First-principles data

Formula; Case; Method; Remark; Height-matched single-line IR intensity gained per simulation cell [km/mol]
hydroxylated m-HfO2(-111) surface (OH coverage: 2.3 nm⁻² terminal, 2.3 nm⁻² bridging); "gain peak (mostly the antisymmetric deformation of CH3 bonded to N; the higher in wavenumber of 2 such) in the infrared difference spectrum (after less before, reacting groups only, field normal to the surface, 20 cm-1 line width) of the step O-H* + SiMe2(NMe2)2 → O-SiMe2(NMe2)* + HNMe2, 1.3 nm² per periodic cell"; r²SCAN+rVV10; "not checked against measurements; the product may have lower forms"; 7.3